First-principles data

Crystal, Symmetry, Case, Method, Remark, Result
fluorinated wurtzite ZnO(10-10) with 11.9 F/nm², -, "ligand transfer F* + BF2Cl → Cl* + BF3, which hands Cl to a top Zn atom (originally bonded to 4 F and 1 O), simulation cell with a 1.34 nm² cross-section parallel to the surface", HSE06-D3(BJ)//r2SCAN+rVV10, "r2SCAN+rVV10 missed its lab check on barriers; no saddle was found; the barrier from the intact adsorbed state is unknown; the surface is metastable, as it has a lower form", "effective barrier including desorption, defined as the largest rise from any state to a later state 0.73 eV"
Ir (iridium), "Fm-3m, #225", "step kink (step edge ∥ [1-10]) on the (110) surface, modeled as a stepped and kinked (10 11 -2) surface, not reconstructed, inter-kink distance = 10.8 Å, terrace width = 10.1 Å", DFT-PBEsol, the same calculation in r2SCAN+rVV10 missed its lab check; not converged with the slab's thickness or the k-mesh, "average distance between independent, thermally generated kinks as estimated at 25 °C 220000 nm; average distance between independent, thermally generated kinks as estimated at 200 °C 1100 nm; average distance between independent, thermally generated kinks as estimated at 400 °C 76 nm"
conversion of aqueous [Pb(H2PO4)(H2O)4]⁺ and H2PO4⁻ into dissolved [Pb(H2PO4)2(H2O)3] plus H2O, -, "ligand, in any protonation state: phosphate", ωB97M-V/SMD//B3LYP-D4 with 12 explicit outer waters plus a DLPNO-CCSD(T) correction found without them, the same calculation in ωB97M-V/SMD missed its lab check; the method's mean absolute error on like measurements is 2.3 log units, binding constant expressed as log10 K at 25 °C 2.3
"La,H-codoped polar orthorhombic HfO2 (Pca2₁) with La on 6.25% of cation sites and H on 3.12% of anion sites", -, "fully relaxed, one Hf30La2O62H2 special quasirandom structure (SQS), single-domain, x_1 along the long axis and x_3 along P, with P referenced to fluorite", DFT-PBEsol, not checked against measurements, "piezoelectric charge constant d33 -2.3 pm/V; piezoelectric charge constant d31 -3.0 pm/V; piezoelectric charge constant d32 -1.7 pm/V; piezoelectric charge constant d15 -3.0 pm/V; piezoelectric charge constant d24 6.7 pm/V; film piezoelectric modulus d33,f under substrate clamping, along c -3.86 pm/V"
"oxidative attack of aqueous H2O2, together with HF, on the Si–Ge bond of the SiGe model cluster Si(GeH3)3-GeH3", -, "3 additional explicit water molecules, 1 M preassociated etchant, single-step oxidation", LC-ωPBE-D3(BJ)/SMD//B3LYP-D4, this method missed its lab check; the change with temperature is unreliable; ωB97M-V's barriers for Ge and SiGe are far above those from measured etch rates, log10(k_Eyring/s⁻¹) per bond at 80 °C with 1 mol/L pre-associated etchant -14.1
the reaction Si2H6* → 2 SiH3* on Co/Si-terminated CoSi(100) precovered with 3.2 Me-amd per nm², -, "1.56 nm² cell, Me-amd: N,N'-dimethylacetamidinate", harmonic transition-state theory on rev-vdW-DF2, this method missed its lab check on clean surfaces' barriers; the layer has a lower arrangement that the search missed; the saddle has no imaginary mode on a rigid slab, "log10 of the reverse rate constant in s⁻¹ at 300 °C, per site at unit coverages 4.2; log10 of the reactive sticking probability at 300 °C, assuming no blocking by the layer -0.3"
"first transition state in the aqueous oxidation of the Ge-Ge bond of Ge(OH)2-Ge on an edge of a ten-atom cage cut from germanium and capped with H, as on a (100) face (a cluster model of germanium) by peracetic acid", -, "3 further explicit waters, etchant at 1 mol/L, multistep oxidation; at this point: Ge-O forms and 2 H transfers", ωB97M-V/SMD//B3LYP-D4, -, bond order (Wiberg) of the Ge–Ge linkage to the departing fragment 0.91; IAO-derived charge of the germanium center 0.92 e; q_IAO(leaving Ge) 0.02 e; WBI of the forming Ge–O bond 0.20
C (carbon), "Fd-3m, #227", "(V_C + Be_C) complex, net magnetization 2 μB (q = -2), 1 μB (q = -3)", DD-r2SCAN, "an unsure charge correction; such barriers missed their lab check, and real ones can be far lower", Marcus activation energy for electron capture by the defect in charge state -2 0.16 eV
"rearranged form of amorphous HfO2 with F, then modified (added HF: 0.8 per nm²)", -, "recoil ejection of OH from the surface, COM kick to OH along the outward normal, 2 O-Hf bonds to slab, group's O at depth 2.52 Å from topmost atom, A_cell = 1.19 nm², T = 0 K", DFT (r2SCAN), not checked against measurements; a learned potential made the glass, ΔE for removal of neutral OH to infinity (all atoms frozen) 6.55 eV
bare Ru(0001) surface, -, "band of the antisymmetric C-H stretch of CH3 bonded to In (4 modes per cell) at the reacting site after the step InMe3 → InMe2* + Me*, cell covering 1.0 square nanometres", r2SCAN+rVV10, such values missed their lab check in r2SCAN+rVV10; the product may have lower forms, lowest harmonic frequency in the band 3117 cm⁻¹; harmonic frequency ω of the band's highest-frequency mode 3124 cm⁻¹
the reaction Mo(CO)4* → Mo(CO)3* + CO* on Mo/Si-terminated tetragonal MoSi2(110), -, -, harmonic transition-state theory on optB88-vdW//rev-vdW-DF2, the same calculation in rev-vdW-DF2 missed its lab check on barriers, "log10 of the reverse rate constant in s⁻¹ at 300 °C, per site at unit coverages 9.8"
H/Ge(111), -, "reaction GeCl2(g) + H* → GeHCl2* (insertion in a surface bond) at a surface Ge atom, cell cross-section 1.25 nm² parallel to the surface", rev-vdW-DF2//r2SCAN+rVV10, not checked against measurements, "adsorption energy prior to reaction, negative for binding -0.47 eV; energy of the product relative to the separated reactants -0.83 eV"